First-principles data

Compound  Case  Method  Remark  Energy of the transition state relative to the neutral dangling bond alone and HF in the gas [eV]
threefold-coordinated Ge with a dangling bond, bonded to two Ge and one Si, near the interface of SiO2 on strain-relaxed Si0.25Ge0.75(001)  0.5 Å into the Si0.25Ge0.75 from interface 2, total charge 0, reaction: Ge• + HF → Ge-F + H  HISS  one path at one site in one model; a route with other bond changes is lower; not checked against measurements  1.96
a Ga dangling bond (backed by three N) near the interface of SiO2 on GaN(1-100)  0.7 Å into the GaN from interface 2, total charge 0, reaction: Ga• + HF → Ga-F + H  r²SCAN  one path at one site in one model; an end point may not be fully relaxed; more than one step, with one saddle converged; not checked against measurements  1.30